| crystal | space group | case | functional | calculated energy gap [eV] |
|---|---|---|---|---|
| trigonal YScInN<sub>3</sub> | P3m1 | -3% axial strain in the [0001] direction | PBEsol | 1.12 |